With r2SCAN, we obtain for orthorhombic Mo₅Nb₆Ru (Immm, orthorhombic) a closest Nb–Mo contact distance of 2.77 Å and a closest Nb–Ru contact distance of 2.78 Å.

Calculations on Ba4Se2BrCl (P2/m) with r²SCAN+rVV10 yield a closest Ba–Se contact distance of 3.19 Å, a closest Ba–Cl contact distance of 3.28 Å and a closest Ba–Br contact distance of 3.31 Å.

With r2SCAN, we obtain for Pt2AgGe4 (C2/m) a closest Pt–Ge contact distance of 2.52 Å and a closest Pt–Ag contact distance of 2.73 Å.

With r2SCAN, we obtain for rhombohedral Cu₂Li₂P₂Sr (R3̄m, rhombohedral) a closest Cu–P contact distance of 2.34 Å, a closest Li–Cu contact distance of 2.57 Å and a closest Sr–P contact distance of 3.16 Å.

Calculations on monoclinic BiCuIrO₅ (Cc, monoclinic) with r2SCAN yield a closest Cu–O contact distance of 1.88 Å, a closest Ir–O contact distance of 1.88 Å and a closest Bi–O contact distance of 2.28 Å.

Calculations on monoclinic BrS₄Sb₂Sc (C2/m, monoclinic) with r²SCAN+rVV10 yield a closest Sb–S contact distance of 2.47 Å, a closest Sc–S contact distance of 2.51 Å and a closest Sc–Br contact distance of 2.74 Å.

Calculations on SrAu2O4 (I41/a) with r2SCAN yield a closest Au–O contact distance of 2.01 Å and a closest Sr–O contact distance of 2.61 Å.

Calculations on YPd4Zn8 (I4/mmm) with r2SCAN yield a closest Pd–Zn contact distance of 2.57 Å, a shortest Zn–Zn bond length of 2.63 Å and a closest Y–Zn contact distance of 3.02 Å.

With r2SCAN, we obtain for rhombohedral AuCu₆Zn₁₂ (R3̄, rhombohedral) a shortest Zn–Zn bond length of 2.56 Å, a closest Cu–Zn contact distance of 2.59 Å and a closest Au–Zn contact distance of 2.72 Å.

Calculations on tetragonal FeMnRh₁₄ (P4/mmm, tetragonal) with r2SCAN yield a shortest Rh–Rh bond length of 2.67 Å, a closest Fe–Rh contact distance of 2.68 Å and a closest Mn–Rh contact distance of 2.68 Å.

Calculations on tetragonal Cu₂Pd₅Sn (I4/mmm, tetragonal) with r2SCAN yield a closest Pd–Cu contact distance of 2.69 Å, a shortest Pd–Pd bond length of 2.69 Å and a closest Pd–Sn contact distance of 2.69 Å.

Calculations on KLiSr2Cl6 (R3) with r²SCAN+rVV10 yield a closest Li–Cl contact distance of 2.66 Å, a closest Sr–Cl contact distance of 2.84 Å and a closest K–Cl contact distance of 2.96 Å.

With r²SCAN+rVV10, we obtain for rhombohedral Ce₃Rb₃Se₈Zr (R3̄m, rhombohedral) a closest Zr–Se contact distance of 2.74 Å, a closest Ce–Se contact distance of 2.96 Å and a closest Rb–Se contact distance of 3.42 Å.

With r2SCAN, we obtain for orthorhombic AlGaLaY (Amm2, orthorhombic) a closest Ga–Al contact distance of 2.62 Å, a closest Y–Al contact distance of 3.17 Å and a closest La–Ga contact distance of 3.20 Å.

With r2SCAN, we obtain for alpha-Zn2P2O7 (C2/c) a closest P–O contact distance of 1.49 Å and a closest Zn–O contact distance of 1.94 Å.

With r2SCAN, we obtain for PbNp(PO4)2 (R-3) a closest P–O contact distance of 1.51 Å, a closest Np–O contact distance of 2.26 Å and a closest Pb–O contact distance of 2.88 Å.